Compound; Symmetry; Case; Method; Remark; Result
MgSc3Ru2; P4/mmm, No. 123; (110) face, film thickness 9.1 Å; r2SCAN+D3(BJ)-ATM; -; E_surf 1.9 J m⁻²
lithium orthotantalate; I-43m, No. 217; neutral Li vacancy, relative to the pure elements, supercell of 32 atoms; LAK; doubtful: it includes the strain energy of another functional's geometry; ΔEf 5.4 eV
Cr4Ni; Fmmm, No. 69; (010) face, film thickness 3.9 Å; HSE06 hybrid DFT; -; computed band-gap energy 0.0 eV
fluorite-type americium dioxide; -; neutral O vacancy, 24-atom cell, Am-rich growth conditions; GGA-PBEsol; -; ΔEf -1.8 eV
Sc5SeS5; P-1, No. 2; -; HISS; -; density of electronic states g(E) within roughly 0.4 eV on either side of the Fermi level 0.285 states/eV per atom
ScGaAlN3; Cmc21, No. 36; substitutional Y impurity at the Sc site, 1 of 4 replaced; r2SCAN+D3(BJ)-ATM; -; "computed largest eigenvalue gap in the neighborhood of the Fermi level 3.110 eV; computed occupied-unoccupied gap 3.110 eV"
CoCu2Al; R3m, No. 160; (11-20) face, film thickness 6.5 Å; GGA-PBEsol; -; "⟨dNN⟩ 2.398 angstrom; z_max − z_min of the slab's atomic positions 5.690 angstrom; minimum atomic pair distance r_min 2.293 angstrom"
Co3Ni; Pmmn, No. 59; -; MACE-MPA-0 (machine-learned potential); without LO-TO splitting; ω_max(Γ) 261 cm⁻¹